First-principles data

crystal  symmetry  case  method  result
PdIr2Si2  C2/m  -  SevenNet-l3i5 (machine-learned potential)  shear modulus (VRH average) 30.98 GPa; VRH Young's modulus 86.86 GPa; Poisson's ratio (Voigt–Reuss–Hill average) 0.402; polycrystalline longitudinal elastic wave velocity v_l 3.958 km/s; v_t (polycrystal) 1.605 km/s; elastic-constant Debye temperature T_D 218.9 K
Sr2LaLuF10  C2  -  r2SCAN  density ρ 5.695 g/cm^3; nearest-neighbor distance averaged over all atoms 2.329 Å; a 4.320 Å; unit-cell parameter b 15.92 Å; c-axis lattice parameter 5.766 Å; lattice parameter β (conventional cell) 93.06 deg
As2GaIn2Sb  I-4m2, tetragonal  -  PBEsol  elastic constant C44 32.46 GPa; Poisson's ratio (Voigt–Reuss–Hill average) 0.292; H_V (empirical estimate) 3.894 GPa; polycrystalline longitudinal elastic wave velocity v_l 3.963 km/s; v_t (polycrystal) 2.148 km/s; elastic-constant Debye temperature T_D 234.2 K
Mg3O6W  P21/c, monoclinic  (0 0 1) surface plane, 11.3 Å film  PBEsol  conduction band minimum below the vacuum level 2.8 eV